Calculated properties

Mo2N (dimolybdenum nitride) [No. 141], diffusion of interstitial Na by r2SCAN → Bader atomic charge of sodium in the transition-state configuration 0.64 e, m_Na at the TS 0 μ_B, saddle-point relaxation volume 17.4 Å3, nearest sodium-molybdenum distance at the transition state 2.28 angstrom, nearest sodium-nitrogen distance at the transition state 2.35 angstrom